Simulation summary

When Rh₃NiCa₂Si₄ (P-4m2, No. 115) is calculated with DFT (r2SCAN), the plasma energy is 3.93 eV, the Fermi-surface rms average of vF is 4.08 ×10⁵ m/s, the product of resistivity and mean free path is 14.1 ×10⁻¹⁶ Ω m², the lowest free-carrier plasma energy is 2.33 eV, the largest principal value of ωp is 4.53 eV and the resistivity × MFP along the best axis is 10.8 ×10⁻¹⁶ Ω m².
When Ba2Pd6As3 (P-62m) is calculated with DFT (r2SCAN), the main component Vzz of the EFG tensor at Ba is 0.75 ×10²¹ V/m², the EFG asymmetry (Ba) is 0.00, the absolute value of the nuclear quadrupole coupling constant of barium is 4.30 MHz, the frequency of the uppermost Ba NQR line is 2.15 MHz, the main component Vzz of the EFG tensor at As is -5.94 ×10²¹ V/m² and the EFG asymmetry (As) is 0.31.
When Tl6TeI2Cl2 (C2/m) is calculated with r²SCAN+rVV10, the normalized first moment of the occupied Te 5p projected density of states about the VBM is -1.22 eV, the electron occupation of the 5p subshell per iodine atom is 5.2, the normalized first moment of the occupied I 5p projected density of states about the VBM is -2.10 eV, the electron occupation of the 3p subshell per chlorine atom is 5.4 and the normalized first moment of the occupied Cl 3p projected density of states about the VBM is -2.92 eV.
When HfEuLi₂F₈ (I-4, No. 82) is calculated with hybrid DFT (HSE06), the theoretical band gap is 3.20 eV.